| formula | space group | case | method | remark | result |
|---|---|---|---|---|---|
| rhombohedral AlBiO3 | No. 161 | +1.2% uniaxial strain along [11-20] | DSH | - | calculated band gap 4.83 eV |
| Ti-Pt-Al compound TiPt2Al | No. 123 | - | EAM (force field) | doubtful: it relaxed to a cell whose proportions differ from the given one's by over 8% | volume 15.6 Å³/atom |
| lead calcium oxide (PbCa3O4) | No. 221 | - | GGA-PBEsol | - | hole mass (harmonic mean over directions) 0.106 m_e; shear modulus (Hill average) 62.86 GPa; Young's modulus (Hill average) 158.5 GPa; elastic constant C11 206.7 GPa; elastic constant C12 62.28 GPa |
| barium hafnium titanium oxide (Ba4Hf3TiO11) | No. 99 | - | AM05 | - | density of states within about 0.4 eV of the Fermi level 0.276 states/eV per atom |
| Ba-Ca-Cd-Au compound Ba3Ca3CdAu4 | No. 8 | - | PET-MAD-S 1.6 (machine-learned potential) | - | bulk modulus 34 GPa |
| rock-salt HgS | - | - | OFR2 | - | density of states within about 0.2 eV of the Fermi level 0.473 states/eV per atom; mean Fermi velocity 5.301 10⁵ m/s |
| lead tin sulfide (PbSnS2) | No. 11 | - | LDA | - | calculated smallest direct gap 0.666 eV |
| In-Zn-Bi compound InZnBi | No. 8 | - | r²SCAN | doubtful: it relaxed to a cell whose proportions differ from the given one's by over 8% | lowest optical phonon at the zone centre (negative if imaginary) 21.06 cm⁻¹ |
| Hf2MoSe3Te3 | No. 156 | - | r²SCAN | - | density of states within about 0.2 eV of the Fermi level 0.288 states/eV per atom |
| PdPt2Se5Te | No. 8 | - | PBEsol+SOC | - | calculated band gap 0.00 eV |
| Cu-Co-Al compound Cu2CoAl3 | No. 123 | - | SevenNet-l3i5 (machine-learned potential) | doubtful: it relaxed to a cell whose proportions differ from the given one's by over 8% | volume 13.0 Å³/atom |
| INiO6Rb | No. 149 | at 6 GPa | revTPSS | - | volume 14.2 Å³/atom |